First-principles data

* Pb4SnS2Se3 [R-3m]: r2SCAN+rVV10 mean atomic volume 27.4 Å^3/atom
* BaMnOsO6 [P312], -4.5% biaxial strain in the (0001) plane, other dimensions held: r2SCAN-L max. atomic spin moment ms 2.649 Bohr magnetons
* K2Pt4SeS5 [Cm]: GW (G0W0 from HSE06) computed energy band gap 2.39 eV
* C10H8Cl2AuI2N2 [P-1]: EV93 (remark: doubtful: a missing or small moment may come from starting with too little spin, or none) mean density of states in a window of roughly ±0.4 eV centred on EF 0.110 states/eV per atom
* CdCeCu2 [P63/mmc]: r2SCAN meta-GGA max. atomic spin moment ms 0.855 Bohr magnetons
* TiAgPtAl [I-4m2]: r2SCAN meta-GGA density 10.04 g/cc, average nearest-neighbor distance ⟨dNN⟩ 2.727 Å, a 4.454 Å, c lattice constant 6.298 Å, average of the 12 shortest interatomic distances from the Ag site 2.868 Å
* Cd2AlIn3O8 [R-3m]: HSE06 hybrid DFT mean atomic volume 13.0 Å^3/atom
* Tl2GeI4 [I4/mmm]: DFT (PBEsol) softest optical mode frequency at q = 0 (negative if unstable) -26.91 1/cm
* TiMo5Al2 [P-4m2]: SevenNet-l3i5 (machine-learned potential) formation energy from the elements -0.32 eV atom⁻¹
* GePt2S4Se2 [P3m1]: rev-vdW-DF2 mean density of states in a window of roughly ±0.2 eV centred on EF 0.172 states/eV per atom
* BaLaFeRuO6 [P-42c]: HSE06 hybrid DFT (remark: doubtful) magnetic moment per atom 0.40 Bohr magnetons per atom
* Mo3W5 [Im-3m], on the lattice of Nb3W5: r2SCAN meta-GGA mean density of states in a window of roughly ±0.2 eV centred on EF 0.483 states/eV per atom
* MoSnPt3Se10 [P3m1]: r2SCAN+rVV10 density 7.892 g/cc, average nearest-neighbor distance ⟨dNN⟩ 2.558 Å, a 3.685 Å, c lattice constant 28.43 Å, average of the 6 shortest interatomic distances from the Mo site 2.600 Å
* SiH4 [I-43m]: DFT-LDA Poisson's ratio from the Hill-averaged bulk and shear moduli 0.313
* Cd3Zn3SSe5 [P3m1]: r2SCAN meta-GGA CBM effective mass 0.12 m₀
* YIr2Ge2 [P4/nmm]: SOGGA11 mean density of states in a window of roughly ±0.2 eV centred on EF 0.458 states/eV per atom
* Zr4Mo7Ge6 [Im-3m]: DFT (PBEsol) density 8.543 g/cc, average nearest-neighbor distance ⟨dNN⟩ 2.664 Å, a 8.303 Å, mean distance between the Mo site and its first-shell neighbors 2.610 Å
* Cr2S3Se [P3m1], +1% biaxial strain in the (0001) plane: rev-vdW-DF2 elastic strain energy 2.317 meV atom⁻¹, avg. in-plane stress (+ = tension) 2.266 GPa
* Ba2Mg6In [P-3m1]: DFT (PBEsol) softest optical mode frequency at q = 0 (negative if unstable) 56.42 1/cm, optical reflectance for 589 nm light 69.27 %, refractive index at 589 nm 1.735, absorption index k at 589 nm 3.886, refractive index at 193 nm 0.309, absorption index k at 193 nm 1.323
* InS [Pnnm], +4.5% shear strain between [010] and [001]: BLYP CBM effective mass 0.34 m₀ [observed: unstrained InS (orthorhombic, Pnnm): electron mass = 0.4 m_e]
* CrZn3 [I4/mmm], no spin: r2SCAN meta-GGA mean density of states in a window of roughly ±0.4 eV centred on EF 0.856 states/eV per atom, E − E(FM start) 929.3 meV per Cr atom
* NaLiSc2S4 [P3m1], -4.5% biaxial strain in the (0001) plane: HSE06 hybrid DFT CBM effective mass 0.66 m₀
* Y4CoNi3Sn2 [Cm], -1.5% biaxial strain in the (010) plane: r2SCAN meta-GGA a 7.597 Å, b 7.681 Å, c lattice constant 7.073 Å, density 6.917 g/cc, average nearest-neighbor distance ⟨dNN⟩ 2.604 Å, shortest center-to-vertex distance in the Sn coordination polyhedron 2.704 Å
* SnPbMg2Se2Te2 [P3m1], -3% biaxial strain in the (0001) plane, other dimensions held: TASK CBM effective mass 0.44 m₀
* Sn3ZnS4 [Pm-3m]: DFT-LDA mean atomic volume 21.3 Å^3/atom
* NbSn2 [Fddd], +1.6% biaxial strain in the (001) plane, other dimensions held: r2SCAN meta-GGA average nearest-neighbor distance ⟨dNN⟩ 2.921 Å, shortest center-to-vertex distance in the Sn coordination polyhedron 2.885 Å, maximum distance from Sn to its first-shell neighbors 3.715 Å
* L12 PuAl3: r2SCAN meta-GGA formation energy from the elements -0.39 eV atom⁻¹ [observed: PuAl3 (phase not stated): formation enthalpy = -180.8 kJ/mol]
* Mg2CdZnTe4 [I-42m], -1% biaxial strain in the (001) plane: DFT (PBEsol) directional harmonic mean hole mass ⟨1/mh*⟩⁻¹ 0.292 m₀, elastic strain energy 0.913 meV atom⁻¹, avg. in-plane stress (+ = tension) -0.429 GPa
* zinc-blende CdSe [F-43m], +2.25% uniaxial strain along [111], other dimensions held: HSE06 hybrid DFT computed smallest direct gap 1.398 eV, directional harmonic mean hole mass ⟨1/mh*⟩⁻¹ 0.268 m₀, elastic strain energy 3.439 meV atom⁻¹, stress along the uniaxial loading direction (positive for tension) 1.817 GPa [observed: unstrained CdSe (P63mc): hole mass = 0.6 m_e; unstrained CdSe (zincblende, F-43m): band gap = 1.7 eV (300 K)]
* CaWO4 [I41/a]: LC-ωPBE computed smallest direct gap 11.22 eV
* NbMoWReSe8 [Pmm2], +0.75% biaxial strain in the (010) plane: HSE12 mean density of states in a window of roughly ±0.4 eV centred on EF 0.239 states/eV per atom
* WMo2Se6 [P-6m2], -1.5% biaxial strain in the (0001) plane: rev-vdW-DF2 CBM effective mass 0.52 m₀